Simulation summary

Mg2AuAg [Fm-3m], (110) surface, 9.2 Å film / DFT-r2SCAN / electron work function 4.10 eV
Au4CuGa [Cmmm], (010) surface, 16.3 Å film / DFT-PBEsol / electron work function 4.98 eV
ordered Mg1.5Zn4.5Al (001) [Immm, #71], film 11.7 angstroms in thickness / DFT-r2SCAN / electron work function 3.95 eV
HfTaSi, (100) film, about 11 Å thick (on the ordered crystal's own axes) / DFT-HSE06 / electron work function 4.26 eV
MgNi6In5 [C2/m], (100) surface, 13.1 Å film / r2SCAN+rVV10 / electron work function 4.66 eV
GeSbTe3, selenium at the antimony position (SeSb) in a sheet, 1 out of 8 / HSE12 / electron work function 5.13 eV
Y5Sn3 (101) [I4/mcm, #140], film 13.5 angstroms in thickness / MS-B86bl / electron work function 3.18 eV
Fe2CoPt3, (010) film, about 11 Å thick ({110} on the underlying tetragonal axes), with Mn for the outermost Fe / DFT-r2SCAN / electron work function 4.68 eV
NiSn, (11-20)-oriented film, thickness ≈ 14 Å / DFT-HSE06 / electron work function 4.52 eV
YbNi2P2 (100) [I4/mmm, #139], film 5.8 angstroms in thickness / r2SCAN+rVV10 / electron work function 4.07 eV
Sb3Se4, sheet / DFT-r2SCAN / electron work function 4.56 eV
TaAlSi, (0001)-oriented film, thickness ≈ 11 Å / MS0 / electron work function 3.94 eV
MnAl6Si2 (10-10) [P-62m, #189], film 17.7 angstroms in thickness / DFT-r2SCAN / electron work function 3.72 eV
TaVSi [P4/nmm], (100) surface, 5.3 Å film / MS0 / electron work function 4.36 eV
LaTiSb2 (100) [P4/nmm, #129], film 12.7 angstroms in thickness / DFT-HSE06 / electron work function 3.74 eV
MgTaIrZn [F-43m], (110) surface, 13.3 Å film / r2SCAN+SOC / electron work function 4.41 eV
CoPdZn2 [P4/mmm], (110) surface, 8.2 Å film / DFT-PBEsol / electron work function 4.63 eV
Ba3Au [R-3m], (11-20) surface, 11.5 Å film / DFT-HSE06 / electron work function 2.37 eV
SrPdRuGe2 (100) [I-4m2, #119], film 8.4 angstroms in thickness / DFT-r2SCAN / electron work function 3.92 eV
LaScPd2 (110) [P4/mmm, #123], film 4.8 angstroms in thickness / DFT-r2SCAN / electron work function 2.84 eV
Cs2TlRuF6 (110) [Fm-3m, #225], film 13.0 angstroms in thickness / DFT-PBEsol / electron work function 3.66 eV
CoNi2Al2 (001) [I4/mmm, #139], film 21.5 angstroms in thickness / DFT-HSE06 / electron work function 4.68 eV
MoRu2Ni (100) [Imm2, #44], film 6.8 angstroms in thickness / DFT-PBEsol / electron work function 4.49 eV
Heusler MgNi2Sb (110), film 10.8 angstroms in thickness / rVV10 / electron work function 4.22 eV